Within PBEsol+D3, Li₂SnS₂Se [No. 36] is found to have an effective mass of electrons of 0.40 mₑ.